DFT results

crystal & system & functional & remark & charge state stable throughout the band gap of amorphous InGaZn$_4$O$_7$ [e] \\
\hline
an O vacancy with added H near the interface of amorphous HfO2 on amorphous InGaZn4O7 & 5.4 Å into the amorphous HfO2 from interface 1 & TASK & one site in one model; shallow levels aren't counted; the passivant doesn't stay bonded at the defect; the defect moves or rebonds away from this site & 3 \\